Simulation summary

With DFT (PBEsol), we obtain for CdCsAs in No. 129 a Voigt–Reuss–Hill shear modulus of 13.99 GPa, a VRH Young's modulus of 34.32 GPa, a C11 of 56.34 GPa, a C12 of 9.10 GPa, a C13 of 11.45 GPa and a C33 of 24.27 GPa. With DFT-LDA, we obtain for AgIn3As2S2 in P-4m2 a Voigt–Reuss–Hill shear modulus of 20.69 GPa, a VRH Young's modulus of 55.96 GPa, a C11 of 102.2 GPa, a C12 of 37.08 GPa, a C13 of 53.57 GPa and a C33 of 77.37 GPa.